DFT results

* first saddle point on the reaction path for Si–N bond breaking by water with H3PO4 assistance in the water-solvated SiCN model cluster Si(CH3)2(NH2)-NHSiH3, 3 further explicit waters, etchant at 1 mol/L, associative path; at this point: Si-O forms: B3LYP-D4/C-PCM Si(central)–N(leaving) bond length 1.745 Å, imaginary frequency magnitude 76 cm-1, r(Si–O, forming) 2.394 Å, ∠(forming bond, bond to LG) 85 degrees